monoclinic Cs4AgAuBi2 in C2/m, No. 12 was studied in PET-OMAD-S (machine-learned potential), where its mixing energy relative to Cs2AuBi and Cs2AgBi in the Cmcm structure equals 1.504 meV atom⁻¹.

monoclinic Cs8Ag3AuBi4 in C2/m, No. 12 was studied in DFT (PBEsol), where its mixing energy relative to Cs2AuBi and Cs2AgBi in the Cmcm structure equals 0.605 meV atom⁻¹.